HSE06-D3(BJ)//r2SCAN+rVV10 gives a neutral B atom on Ga's site in GaP(001) 2×2 surface under H coverage (1 H atom per dimer, A_cell = 1.18 nm²) (remark: r2SCAN+rVV10 missed its lab check) a segregation energy from the tenth atomic layer to the second atomic layer (negative if favourable) of -0.13 eV, a segregation energy from the tenth atomic layer to the fourth atomic layer (negative if favourable) of -0.50 eV, a segregation energy from the tenth atomic layer to the sixth atomic layer (negative if favourable) of -0.01 eV and a segregation energy from the tenth atomic layer to the eighth atomic layer (negative if favourable) of -0.14 eV.
DD-r2SCAN gives Ti replacing Al paired with Mg replacing Al in wurtzite AlN (space group P6_3mc) (lowest-energy configuration for each charge state) (remark: not checked against measurements) a relaxation volume (charge 0) of 7.2 Å³, a slope of the formation energy with tensile biaxial strain in the (001) plane (charge 0) of -202 meV/% and a slope of the formation energy with tensile strain under uniaxial stress along [100] (charge 0) of -72 meV/%.